DFT results

Q: What does r2SCAN+D3(BJ) give for Cl substituting for S (site 7 of 10) in Ta3NbMoS10 (Cm) (1 in 30) (remark: doubtful: the average over energy may be far from the value at the Fermi level itself, and can even change the other way)?
A: The mean density of states in a window of roughly ±0.4 eV centred on E_F is 0.504 states/eV per atom.

Q: What does r2SCAN+D3(BJ)-ATM give for Li substituting for Mg (4-fold site) in Mg3Nb6O11 (P-3m1) (1 in 9)?
A: The ΔE_sub is 1.14 eV.